ordered WS1.25Se0.75 (Cm, no. 8), Cm ordered phase, 45% dissimilar pairs by PBE+D3(BJ) → E_rel (reference: Cm ordering, 35% unlike pairs) -4.512 meV atom⁻¹